Formula; Symmetry; Method; Formation energy [eV per atom]
CuBi2AgO2Se2; No. 115; r2SCAN; -0.69